DFT results

* Cs4MgI6 (No. 229): r²SCAN+rVV10 density 3.57 g/cm³, energy above competing phases 87 meV/atom, cohesive energy 2.81 eV/atom
* ZnPt3O6 (No. 65): r²SCAN+rVV10, from the elastic constants longitudinal sound speed of a polycrystal 5.34 km/s, shear sound speed of a polycrystal 2.46 km/s, Debye temperature from the elastic constants 364 K
* In3Al5O12 (Ia-3d): HSE06+D3 net moment 0.00 μB per atom
* Ti2SnO6 (No. 162), (11-22) slab: r²SCAN+rVV10 surface energy 1.40 J/m²
* Ti(CO3)2 (No. 14): r2SCAN meta-GGA density 2.67 g/cm³, energy above competing phases 47 meV/atom, cohesive energy 6.08 eV/atom
* Y2AlGe2Si (Pnma): r2SCAN meta-GGA volume 20.8 Å³ per atom
* HgAlSbTe (R3m): r²SCAN's bands fitted to HSE06's (with spin-orbit coupling) band gap of the bands used, in HSE06 with spin-orbit coupling 0.68 eV
* CaSi2O5 (Pbam): HSE06 hybrid DFT lattice thermal conductivity in its best direction at 300 K by the Boltzmann equation in HSE06 19.08 W/(m K)